First-principles data

1. calcium zinc oxide Ca3ZnO in I4/mcm, no. 140: DFT (r2SCAN) density 3.03 g/cm3, energy above the convex hull of competing phases 53 meV atom⁻¹, cohesion energy 3.45 eV atom⁻¹, D(EF) 0.54 per eV per atom
2. LaSn2 intermetallic in Cmmm, no. 65: DFT (r2SCAN) density 7.01 g/cm3, energy above the convex hull of competing phases 15 meV atom⁻¹, cohesion energy 4.20 eV atom⁻¹, D(EF) 0.44 per eV per atom
3. monoclinic lanthanum phosphate: DFT (r2SCAN) density 5.04 g/cm3, cohesion energy 6.40 eV atom⁻¹; vs experiment: density 5.08 g/cm³ (monazite, calculated from cell)
4. Sr2GeS4 in Ama2, no. 40: DFT (r2SCAN) density 3.44 g/cm3, energy above the convex hull of competing phases -45 meV atom⁻¹, cohesion energy 4.39 eV atom⁻¹; vs experiment: Sr2GeS4 (monoclinic, P21/m): density 3.56 g/cm³ (calculated from X-ray cell)
5. Th5Ge4As in Immm: DFT (r2SCAN) density 9.01 g/cm3, energy above the convex hull of competing phases 1 meV atom⁻¹, cohesion energy 5.88 eV atom⁻¹, D(EF) 0.32 per eV per atom
6. α-antimony(III) telluride: r²SCAN+D4 density 6.28 g/cm3, energy above the convex hull of competing phases -36 meV atom⁻¹; vs experiment: density 6.511 g/cm³ (tellurantimony, calculated from cell, X-ray)
7. Pd5Al6 in P-3m1: DFT (r2SCAN) density 6.98 g/cm3, energy above the convex hull of competing phases 34 meV atom⁻¹, cohesion energy 4.66 eV atom⁻¹, D(EF) 0.29 per eV per atom
8. zirconium osmium nitride Zr4Os2N in Fd-3m, no. 227: DFT (r2SCAN) density 10.61 g/cm3, energy above the convex hull of competing phases 34 meV atom⁻¹, cohesion energy 7.14 eV atom⁻¹, D(EF) 0.34 per eV per atom
9. BaMg2UN4 in Fmm2: DFT (r2SCAN) density 6.50 g/cm3, energy above the convex hull of competing phases 279 meV atom⁻¹, cohesion energy 4.72 eV atom⁻¹
10. bismuth telluride Bi8Te7 in P-3m1, no. 164: r²SCAN+rVV10 density 8.13 g/cm3, energy above the convex hull of competing phases 5 meV atom⁻¹, cohesion energy 2.74 eV atom⁻¹, D(EF) 0.02 per eV per atom
11. TiGeO4 in Cmmm: r²SCAN+U+rVV10 density 5.19 g/cm3, energy above the convex hull of competing phases 11 meV atom⁻¹
12. holmium scandium oxide Ho3ScO6 in R-3, no. 148: DFT (r2SCAN) density 7.62 g/cm3, energy above the convex hull of competing phases -7 meV atom⁻¹
13. cobalt telluride Co3Te8 in R-3, no. 148: r²SCAN+rVV10 density 7.87 g/cm3, energy above the convex hull of competing phases 28 meV atom⁻¹, cohesion energy 3.31 eV atom⁻¹, D(EF) 0.19 per eV per atom
14. titanium telluride Ti3Te2 in I4/mmm, no. 139: r²SCAN+rVV10 density 6.01 g/cm3, energy above the convex hull of competing phases 76 meV atom⁻¹, cohesion energy 4.59 eV atom⁻¹, D(EF) 0.68 per eV per atom
15. lutetium zinc gallium oxide LuZnGaO4 in P2/m, no. 10: DFT (r2SCAN) density 7.44 g/cm3, energy above the convex hull of competing phases 34 meV atom⁻¹, cohesion energy 5.44 eV atom⁻¹
16. Ga4HgAs4Se in Cm, no. 8: DFT (r2SCAN) density 5.96 g/cm3, energy above the convex hull of competing phases 11 meV atom⁻¹, cohesion energy 3.00 eV atom⁻¹